Calculated properties

Within optB88-vdW//rev-vdW-DF2, the surface step IrCl(CO)₃* + Si* → Ir(CO)₃* + SiCl* on an Ir(111) slab carrying 7.8 preadsorbed Si atoms per nm² (1.03 nm² cell) (remark: the same calculation in rev-vdW-DF2 missed its lab check on clean surfaces' barriers; the barrier may be far too high, as the path may not begin at the reactant's lowest pose; only an estimate, as no saddle converged) is found to have a difference in gas-referenced transition-state energy between the covered and clean surfaces (covered − clean) of 2.32 eV.
Within optB88-vdW//rev-vdW-DF2, the surface step Mo(C₆H₆)₂* → Mo(cyclo[CCHCHCHCHCH])(C₆H₆)* + H* on an Mo(321) surface pre-dosed with 10.8 NH per nm² (1.67 nm² cell) (remark: the same calculation in rev-vdW-DF2 missed its lab check on clean surfaces' barriers; the clean surface was searched harder than the layer; it binds differently on the clean surface) is found to have a difference in gas-referenced transition-state energy between the covered and clean surfaces (covered − clean) of 4.46 eV.
the reaction Ru(dmbd)(CO)3* → Ru(CO)3* + dmbd* on Al-terminated RuAl(100) precovered with 1.9 CH3CH(CH2)CH3 per nm² (1.61 nm² cell, dmbd: 2,3-dimethylbutadiene) was studied in r2SCAN+rVV10//rev-vdW-DF2 (remark: the same calculation in rev-vdW-DF2 missed its lab check on clean surfaces' barriers; DFT didn't follow the whole path; the clean surface's value is doubtful), where its difference in gas-referenced transition-state energy between the covered and clean surfaces (covered − clean) equals -0.18 eV.
Within optB88-vdW//rev-vdW-DF2, Ru(acac)2(CO)₂* → Ru(CH₃C(O)CHC(CH₂)O)(acac)(CO)₂* + H* on Al-modified Ru(101̄5) (Al coverage 5.9 nm⁻²) (1.69 nm² cell, acac: acetylacetonate) (remark: the same calculation in rev-vdW-DF2 missed its lab check on clean surfaces' barriers; the clean surface was searched harder than the layer; the clean surface's value is doubtful; it binds differently on the clean surface) is found to have a difference in gas-referenced transition-state energy between the covered and clean surfaces (covered − clean) of -1.00 eV.
Rh(acac)(CO)₂* → Rh(CO)₂* + acac* on Rh(111) with 11.4 Al per nm² preadsorbed (1.57 nm² cell, acac: acetylacetonate) was studied in RPBE//rev-vdW-DF2 (remark: the layer has a lower arrangement that the search missed; the barrier may be far too high, as the path may not begin at the reactant's lowest pose; the surface itself rearranges; the layer rearranges into a higher form than its reference, and a lower one may exist; the search may have missed a lower arrangement of the layer; it binds differently on the clean surface), where its difference in gas-referenced transition-state energy between the covered and clean surfaces (covered − clean) equals -2.04 eV.
SiH₃N(CH₃)₂* → N(CH₃)₂* + SiH₃* on tetragonal MoSi₂(112) (Si-terminated) with 8.1 CO/nm² preadsorbed (1.24 nm² cell) was studied in rev-vdW-DF2 (remark: this method missed its lab check on clean surfaces' barriers; the layer has a lower arrangement that the search missed; the surface itself rearranges; counts from the reactant's rearranged layer; the top may be too high, as its layer is in a higher form than the reactant's; may include a further rebuilding of the surface; it binds differently on the clean surface), where its difference in gas-referenced transition-state energy between the covered and clean surfaces (covered − clean) equals 2.76 eV.